When cubic ordered CdSe0.75S0.25 [P-43m, #215] (+1% equibiaxial strain in (001)) is calculated with HSE06@PBE, the calculated lowest direct band-gap energy E_dir is 1.329 eV.